Computed values

Q: What does DFT (PBEsol) give for HAlSeO5 (space group C2/c)?
A: The V/N is 10.5 Å³ per atom.

Q: What does DFT (PBEsol) give for HfAuAl (space group P63/mmc)?
A: The V/N is 17.5 Å³ per atom.